r²SCAN+rVV10 on rev-vdW-DF2 geometries predicts that an ordered monolayer of the alcohol C18H38O (R-OH → RO* + H*, R = octadecyl, H* on a surface anion) on bare (10-10)-oriented GaN surface (Γ = 4.06 molecules nm⁻², 2/cell) (remark: this kind of calculation missed its lab check; such changes were mostly too negative) has a change in work function on coating (the step in the vacuum level, with no band bending) of -0.28 eV.
BEEF-vdW on rev-vdW-DF2 geometries gives an ordered monolayer of the thiol C6HF5S (R-SH → RS* + ½ H2, R = pentafluorophenyl) on bare (100)-oriented TiN surface (Γ = 3.74 molecules nm⁻², 2/cell) (remark: this kind of calculation missed its lab check; such changes were mostly too negative) a change in work function on coating of 2.82 eV.
rev-vdW-DF2 predicts that an ordered monolayer of the phosphonic acid C8H19O3P (R-PO(OH)2 → RPO3H* + ½ H2, R = octyl) on bare (100)-oriented ZrN surface (Γ = 4.77 molecules nm⁻², 1/cell) (remark: this kind of calculation missed its lab check; such changes were mostly too negative) has a change in work function on coating of 0.19 eV.
rev-vdW-DF2 predicts that an ordered monolayer of the silanetriol C8H20O3Si (O-H* + R-Si(OH)3 → O-Si(OH)2R* + H2O, R = octyl) on hydroxylated (-111) surface of monoclinic HfO2, with 2.3 terminal and 2.3 bridging OH per square nanometre (Γ = 2.29 molecules nm⁻², 1/cell) (remark: this kind of calculation missed its lab check; such changes were mostly too negative; the silanes aren't cross-linked; protons moved, so the layer isn't quite the equation's product; includes a rearrangement of the surface) has a change in work function on coating (the step in the vacuum level, with no band bending) of -1.33 eV.
rev-vdW-DF2 gives an ordered monolayer of the phosphonic acid C11H23O3P (R-PO(OH)2 → RPO3H* + ½ H2, R = undec-10-enyl) on bare Au(111) (4.58 molecules per nm², 1 per cell) (remark: this kind of calculation missed its lab check; such changes were mostly too negative; without the herringbone reconstruction) a change in work function on coating of -0.85 eV.
BEEF-vdW on rev-vdW-DF2 geometries gives an ordered monolayer of the sulfonic acid C18H38O3S (R-SO3H → RSO3* + H*, R = octadecyl, H* on a surface anion) on bare (10-10)-oriented AlN surface (Γ = 2.59 molecules nm⁻², 2/cell) (remark: this kind of calculation missed its lab check; such changes were mostly too negative) a change in work function on coating (the step in the vacuum level, with no band bending) of -0.23 eV.
r²SCAN+rVV10 on rev-vdW-DF2 geometries predicts that an ordered monolayer of the phosphonic acid C6H2F5O3P (R-PO(OH)2 → RPO3H* + H*, R = pentafluorophenyl, H* on a surface anion) on pristine (001) facet of monoclinic-phase WO3 (Γ = 3.69 molecules nm⁻², 2/cell) (remark: this kind of calculation missed its lab check; such changes were mostly too negative; protons moved, so the layer isn't quite the equation's product) has a change in work function on coating (the step in the vacuum level, with no band bending) of -0.58 eV.
rev-vdW-DF2 predicts that an ordered monolayer of the thiol C7H8S (R-SH → RS* + ½ H2, R = benzyl) on Al(111) (clean surface) (Γ = 3.63 molecules nm⁻², 1/cell) (remark: this kind of calculation missed its lab check; such changes were mostly too negative; a thicker slab binds a little more weakly) has a change in work function on coating of -0.70 eV.